First-principles data

HSE predicts that an ultrathin sheet of U4O8Br3Cl has a net magnetization of 0.25 Bohr magnetons per atom.
GGA-PBEsol gives Pd2CoTi3 (P4/mmm, tetragonal) a net magnetization of 0.08 Bohr magnetons per atom.
r²SCAN predicts that a (100)-oriented film of Ca4Sr8Ba (~7 Å thick, indexed on the ordered crystal's axes, outermost Ca replaced by Eu) has a net magnetization of 1.30 Bohr magnetons per atom.
HSE predicts that FeLiCs2Cl6 (Fm-3m, cubic) (remark: not the ground state) has a net magnetization of 0.50 Bohr magnetons per atom.
r²SCAN predicts that a (001)-oriented film of Al8Rh2Fe (~11 Å thick, indexed on the ordered crystal's axes, outermost Al replaced by Si) has a net magnetization of 0.22 Bohr magnetons per atom.
GGA-PBEsol predicts that the (100) facet of Ni2PdCoFe4 (I4mm, tetragonal) (thickness t = 5.4 Å) has a net magnetization of 1.86 Bohr magnetons per atom.
HSE12s gives the (001) facet of RhCa2F8 (C2/m, monoclinic) (thickness t = 8.5 Å) a net magnetization of 0.09 Bohr magnetons per atom.
GGA-PBEsol predicts that the (11-20) facet of Pt2CoRh (R-3m, rhombohedral) (thickness t = 9.4 Å) has a net magnetization of 0.64 Bohr magnetons per atom.
GGA-PBEsol gives Sc4YGd3O12 (Pm, monoclinic) a net magnetization of 1.05 Bohr magnetons per atom.
HSE gives AuUCsSe3 (Cmcm, orthorhombic) a net magnetization of 0.33 Bohr magnetons per atom.
r²SCAN+rVV10 predicts that the (010) facet of double perovskite PtNiLa2O6 (thickness t = 11.3 Å) has a net magnetization of 0.10 Bohr magnetons per atom.
GGA-PBEsol gives the (0001) facet of CoIr (R-3m, rhombohedral) (thickness t = 8.3 Å) a net magnetization of 1.04 Bohr magnetons per atom.